Simulation summary

AlB2-type titanium diboride (P6/mmm), (10-11) surface plane, d_slab = 12.1 Å by MS0 (remark: doubtful: it includes the strain energy of another functional's geometry) -> surface energy 3.18 J/m2
Zn2SiO4 (I-42m), (100) surface, 4.7 Å film by PBEsol -> surface energy 0.89 J/m2
Ba2V3O9 (P21) by PBEsol -> largest spin moment on one atom 0.713 μB
Ru3Pt2Ni (P3m1), (11-20) surface plane, d_slab = 8.1 Å by HISS -> work function 4.85 eV
TaIrZn2 (F-43m), (110) surface plane, d_slab = 8.7 Å by r2SCAN+SOC -> surface energy 2.00 J/m2
HfPt2S2Se4 (C2/m), free-standing 2D crystal, 2-layer-thick film by GLLB-SC -> electron effective mass 0.76 m_e
Pt2Au19Cu14 (R-3), pair in the far arrangement by r2SCAN+SOC (remark: doubtful: it includes the strain energy of another functional's geometry) -> interaction energy of the pair (negative for attraction) 0.032 eV
Ti2InS (R3m), (11-20) surface, 5.0 Å film by HSE06 (remark: doubtful: it includes the strain energy of another functional's geometry) -> surface energy 1.10 J/m2
ScIr2In (P4/mmm) by r2SCAN+SOC -> density of states within about 0.4 eV of the Fermi level 0.223 states/eV per atom
indium nitride, Ta_In, 1 out of 18 by r2SCAN -> lattice constant a 3.549 Å, lattice constant c 5.752 Å, mean distance from the doped site to its 4 nearest neighbours 1.966 Å, change in volume per atom 0.612 %
Ag2GeTe3 (Imm2), (010) surface plane, d_slab = 13.1 Å by optB88-vdW -> density of states within about 0.2 eV of the Fermi level 0.295 states/eV per atom
NiTa2F12 (P-1) by r2SCAN (remark: doubtful: it includes the strain energy of another functional's geometry) -> formation energy -3.26 eV/atom
Ti3V, (110)-oriented slab, ca. 11 Å thick, outermost titanium exchanged for hafnium by HSE06 -> calculated band gap 0.00 eV
PdPt3Ni6 (Pm) by HISS (remark: doubtful: it includes the strain energy of another functional's geometry) -> energy of mixing from Pt2Ni3 and Pd2Ni3 in the Pm structure -4.169 meV/atom
Na2ZnGeO4 (Pc) by r2SCAN -> lattice constant a 5.320 Å, lattice constant b 5.578 Å, lattice constant c 8.897 Å
Ga7PAs6 (R3m) by r2SCAN -> lattice constant a 3.986 Å, lattice constant c 68.35 Å
Zr2Ta2MoC5 (C2/m), V_C^0 (next to 6 Ta), 30-atom simulation cell, with respect to the elemental phases by optB88-vdW (remark: doubtful: it includes the strain energy of another functional's geometry) -> formation energy 0.74 eV
high-temperature Ru2Ge3, Tc_Ru (site 1 of 3), 1 out of 16 by SCAN (remark: doubtful: it includes the strain energy of another functional's geometry) -> substitution energy 0.96 eV
Ti2ZrMoC4 (R3m), Sc_Zr, 1 out of 4 by PBEsol -> substitution energy 0.23 eV
La3GeSe2 (Immm), La_i^0, periodic cell with 30 atoms by SOGGA -> density of states within about 0.4 eV of the Fermi level 0.488 states/eV per atom
copper(I) tetracyanoborate (P-43m), Ni_B, 1 out of 4 by SCAN+rVV10 -> calculated widest gap near the Fermi level 2.421 eV, calculated gap between filled and empty levels 0.000 eV
Hf2Ru (P4/mmm), (110) surface plane, d_slab = 4.5 Å by HSE06 (remark: doubtful: it includes the strain energy of another functional's geometry) -> surface energy 1.97 J/m2
CuSiO3 (Pmma), Li substituting for Si, 12.5% Li by rVV10 (remark: not the ground state; doubtful: the moment doesn't fit the electron count, so bands are partly filled on this k-mesh) -> calculated gap between filled and empty levels 0.000 eV
Hf3Zr3C4N2 (P-3m1), S_N, 1 out of 6 by LDA -> density of states within about 0.4 eV of the Fermi level 0.198 states/eV per atom